Q: What does DFT-PBEsol give for Ag₅Ir₅NaY (Cmm2, no. 35)?
A: The average DOS within approximately ±0.4 eV of the Fermi level is 0.631 states/eV per atom.

Task: estimate the DFT-PBEsol result for B₈HfMoZr₂ (Pmmm, no. 47).
Answer: average DOS within approximately ±0.4 eV of the Fermi level 0.246 states/eV per atom

Task: estimate the DFT (r2SCAN) result for Au₂CuIn (P3m1, no. 156).
Answer: average DOS within approximately ±0.4 eV of the Fermi level 0.290 states/eV per atom

Q: What does DFT (r2SCAN) give for MoN₃Nb₂ (P6̄m2, no. 187) (ε_[11̄00] = +3%, uniaxial)?
A: The average DOS within approximately ±0.4 eV of the Fermi level is 0.362 states/eV per atom, the strain energy Es is 13.81 meV/atom and the uniaxial normal stress (compression negative) is 13.66 GPa.

Task: estimate the optB88-vdW result for ordered W₀.₂₅Mo₀.₇₅Te₂ (Pm, no. 6) (at 4 gigapascals).
Answer: average DOS within approximately ±0.4 eV of the Fermi level 0.345 states/eV per atom

Q: What does DFT-PBE give for Ir₂NbO₈Ti (Cmmm, no. 65) (at 8 gigapascals)?
A: The average DOS within approximately ±0.4 eV of the Fermi level is 0.330 states/eV per atom.

Task: estimate the LAK result for C₃NNb₄ (Pmm2, no. 25).
Answer: average DOS within approximately ±0.4 eV of the Fermi level 0.611 states/eV per atom

Task: estimate the DFT (r2SCAN) result for AuAg9In2 (Cmmm) (-1.6% uniaxial strain along [100]).
Answer: average DOS within approximately ±0.4 eV of the Fermi level 0.273 states/eV per atom and uniaxial normal stress (compression negative) -2.148 GPa

Q: What does r²SCAN+rVV10 give for NbMo2WS8 (Imm2) (remark: doubtful)?
A: The average DOS within approximately ±0.4 eV of the Fermi level is 0.217 states/eV per atom.

Q: What does DFT (LDA) give for HfNiSi₂ (Pmm2, no. 25)?
A: The average DOS within approximately ±0.4 eV of the Fermi level is 0.411 states/eV per atom.

Q: What does PBE+D3(BJ) give for Mo₂ReSe₈W (P6̄m2, no. 187) (remark: doubtful: the average over energy may be far from the value at the Fermi level itself, and can even change the other way)?
A: The average DOS within approximately ±0.4 eV of the Fermi level is 0.256 states/eV per atom.

When FePd (CuAuI type, P4/mmm) is measured, the ordered moment is 2.85 μB (for Fe).
Q: What does DFT-PBEsol give for FePd (R3̄m, no. 166) (ferromagnetic)?
A: The average DOS within approximately ±0.4 eV of the Fermi level is 0.926 states/eV per atom, the DOS spin polarization near EF is -63.02 % and the largest local spin magnetic moment μ_spin is 2.854 Bohr magnetons.

Task: estimate the DFT (r2SCAN) result for Al₅Ir (R3̄c, no. 167).
Answer: average DOS within approximately ±0.4 eV of the Fermi level 0.372 states/eV per atom

Q: What does DFT-PBEsol give for GeSi₃TaTi (C222, no. 21) (-4.5% (010) biaxial strain)?
A: The average DOS within approximately ±0.4 eV of the Fermi level is 0.290 states/eV per atom, the strain energy Es is 99.07 meV/atom and the average of the two in-plane principal stresses (tension taken as positive) is -26.29 GPa.

Q: What does DFT-PBE give for ordered Pt₂Si₀.₂₅Ge₀.₇₅ (P6̄m2, no. 187)?
A: The average DOS within approximately ±0.4 eV of the Fermi level is 0.472 states/eV per atom.

Task: estimate the DFT (LDA) result for TiPt4Te6Se4 (P3m1) (+1.2% biaxial strain in the (0001) plane) (remark: doubtful).
Answer: average DOS within approximately ±0.4 eV of the Fermi level 0.398 states/eV per atom

Q: What does DFT-PBEsol give for CrMo₂N₃ (Cmc2₁, no. 36)?
A: The average DOS within approximately ±0.4 eV of the Fermi level is 0.624 states/eV per atom.

Q: What does DFT-PBE give for AgLa₅Pb₃ (P6₃/mcm, no. 193) (+0.8% (101̄0) biaxial strain)?
A: The average DOS within approximately ±0.4 eV of the Fermi level is 1.017 states/eV per atom, the strain energy Es is 0.904 meV/atom and the average of the two in-plane principal stresses (tension taken as positive) is 0.544 GPa.

Q: What does AM05 give for Al₃Sb₃Zr₁₀ (P6̄2m, no. 189) (+2.4% (0001) biaxial strain, out-of-plane dimension fixed)?
A: The average DOS within approximately ±0.4 eV of the Fermi level is 0.666 states/eV per atom.

Q: What does DFT-PBEsol give for In (R3̄m, no. 166) (remark: doubtful)?
A: The average DOS within approximately ±0.4 eV of the Fermi level is 0.464 states/eV per atom.

Q: What does AM05 give for CN₂NbTa₂ (Amm2, no. 38)?
A: The average DOS within approximately ±0.4 eV of the Fermi level is 0.236 states/eV per atom.

Task: estimate the DFT (r2SCAN) result for MoSe₄Ti (Imma, no. 74).
Answer: average DOS within approximately ±0.4 eV of the Fermi level 0.591 states/eV per atom

Task: estimate the RPBE result for C14 TaCo2 (P63/mmc) (spins ferromagnetic).
Answer: average DOS within approximately ±0.4 eV of the Fermi level 1.429 states/eV per atom, DOS spin polarization near EF -7.39 % and largest local spin magnetic moment μ_spin 0.516 Bohr magnetons

Q: What does DFT (LDA) give for Mo₂Se₈TaW (Pmm2, no. 25)?
A: The average DOS within approximately ±0.4 eV of the Fermi level is 0.249 states/eV per atom.

Q: What does RPBE give for HfN₂W (P6̄m2, no. 187) (P6̄m2 ordered phase, 25% dissimilar pairs)?
A: The average DOS within approximately ±0.4 eV of the Fermi level is 0.172 states/eV per atom.

Task: estimate the DFT-PBEsol result for ordered Ta₀.₅Nb₀.₅WSi₄ (Cmmm, no. 65) (Cmmm ordered phase, 50% dissimilar pairs).
Answer: average DOS within approximately ±0.4 eV of the Fermi level 0.245 states/eV per atom and total energy minus that of the Cmm2 configuration in which 50% of pairs are unlike 2.406 meV/atom

Task: estimate the DFT-PBE result for Mo₃ReS₄Se₄ (Pm, no. 6).
Answer: average DOS within approximately ±0.4 eV of the Fermi level 0.245 states/eV per atom

Task: estimate the DFT-PBE result for B₄WZr (P6̄m2, no. 187) (fixed NbWB₄ cell).
Answer: average DOS within approximately ±0.4 eV of the Fermi level 0.185 states/eV per atom

Task: estimate the DFT-PBEsol result for Zr2CN (Pmmn).
Answer: average DOS within approximately ±0.4 eV of the Fermi level 0.362 states/eV per atom and energy per atom referenced to the Pm atomic arrangement -2.809 meV/atom

Task: estimate the MS2 result for C₂Ru (Pmmn, no. 59).
Answer: average DOS within approximately ±0.4 eV of the Fermi level 0.592 states/eV per atom

Q: What does DFT (r2SCAN) give for C₂TaV (P6̄, no. 174) (-2.4% (112̄0) biaxial strain) (remark: doubtful: the average over energy may be far from the value at the Fermi level itself, and can even change the other way)?
A: The average DOS within approximately ±0.4 eV of the Fermi level is 0.492 states/eV per atom.

Q: What does DFT (r2SCAN) give for ordered HfSe₁.₂₅Te₀.₇₅ (Cm, no. 8) (Cm ordered phase, 46% dissimilar pairs)?
A: The average DOS within approximately ±0.4 eV of the Fermi level is 0.117 states/eV per atom.